First-principles data

diamond cubic Si (space group Fd-3m), Ag on Si's site next to interstitial H, net spin 1 μB at charge -1 and 0 μB at charge -2
functional: r2SCAN
remark: one charge would lose its carrier to a band; this level is far from its measurements; such barriers missed their lab check, and real ones can be far lower
nonradiative electron capture barrier in the Marcus approximation, charge state -1 before capture: 0.17 eV

m-hafnium(IV) oxide, phosphorus replacing oxygen, O sublattice position coordinated by 3 Hf atoms, mean separation 2.08 Å, total spin magnetization 1 μB (charge state +6), 0 μB (charge state +5), metastable state of the +5 defect
functional: HSE06
remark: it has rearranged away from the named sites; one charge is never the lowest (negative U); an unsure charge correction; one vibration describes it poorly; such barriers missed their lab check, and real ones can be far lower
nonradiative electron capture barrier in the Marcus approximation, charge state +6 before capture: 0.56 eV

α-quartz silicon(IV) oxide (space group P3_221), interstitial hydrogen paired with the oxygen self-interstitial, overall spin moment 1 μB when the defect charge is 0, 0 μB when it is -1, metastable arrangement when it is 0
functional: r2SCAN
remark: one vibration describes it poorly; such barriers missed their lab check, and real ones can be far lower
nonradiative electron capture barrier in the Marcus approximation, charge state 0 before capture: 1.44 eV

4H-SiC (space group P63mc), interstitial Rh, net spin 1 μB at charge +2 and 2 μB at charge +1
functional: HSE06
remark: the spin is unsure; the carrier changes its orbital on the way; such barriers missed their lab check, and real ones can be far lower
nonradiative electron capture barrier in the Marcus approximation, charge state +2 before capture: 1.43 eV
Marcus activation energy for hole capture by the defect in charge state +1: 0.27 eV